Calculated properties

When InAl3N2As2 (space group Pm) is calculated with LDA (remark: doubtful: it includes the strain energy of another functional's geometry), the formation energy from the elements is -0.61 eV atom⁻¹.

When lutetium yttrium oxide (LuYO₃) (space group Cm, #8) is calculated with MACE-MPA-0 (machine-learned potential), the bulk modulus B is 125 GPa.

When the (110) surface of CsCl-type CoSi (space group Pm-3m) (11.7 Å film) is calculated with PBEsol, the nearest-neighbor distance averaged over all atoms is 2.338 Å, the separation of the film's two opposite outermost atomic planes is 9.954 Å and the minimum atomic pair distance r_min is 2.273 Å.

We ran LDA on a 2D slab of α-gallium germanium telluride (1-layer-thick film) and found that its electron affinity is 4.05 eV.